triclinic Cu$_{2}$TiV$_{3}$(PO$_{4}$)$_{6}$ in P1, #1 by r²SCAN+U => occupation n_3d per Cu atom 9.5, E$_{F}$-referenced center of mass of the occupied Cu 3d partial DOS -1.57 eV, occupation n_3d per Ti atom 1.9, E$_{F}$-referenced center of mass of the occupied Ti 3d partial DOS -5.91 eV, occupation n_3d per V atom 2.9, E$_{F}$-referenced center of mass of the occupied V 3d partial DOS -3.91 eV
Sr2CoPdO6 in P-1 by r²SCAN+U => largest sphere-integrated spin magnetic moment 2.65 Bohr magnetons
cubic NbNi$_{2}$Zn in Fm$\bar{3}$m, #225 by r2SCAN => spectral position of the reflectivity minimum 460 nm, reflectance at the dip 51 %
tetragonal Sr$_{2}$RhPd$_{3}$Bi$_{4}$ in P$\bar{4}$m2, #115 by r²SCAN+rVV10 => C$_{abs}$/V of a small sphere in water (400–700 nm) 27 μm²/μm³, C$_{abs}$/V of a small sphere in water (700–1350 nm) 6.7 μm²/μm³
orthorhombic Ba$_{2}$NbSbO$_{6}$ in Pmmn, #59 by HSE06 => calculated band gap 3.2 eV
NaBiSnCl6 in P-31c by r²SCAN+rVV10 => magnitude of C$_{Q}$(Cl) 21.5 MHz, position of the highest-frequency peak in the chlorine NQR spectrum 11.3 MHz
monoclinic C$_{12}$H$_{8}$O$_{4}$Pb in C2/c, #15 by r²SCAN+rVV10 => occupation n_6s per Pb atom 1.9, band center ε_6s − E$_{VBM}$ of occupied Pb states -5.37 eV, occupation n_6p per Pb atom 0.9, band center ε_6p − E$_{VBM}$ of occupied Pb states -2.89 eV, occupation n_1s per H atom 0.7, band center ε_1s − E$_{VBM}$ of occupied H states -5.64 eV
orthorhombic Zr$_{4}$AlN$_{2}$ in Cmcm, #63 by r2SCAN => avg. Im ε$_{inter}$ for λ from 800 to 2500 nm 30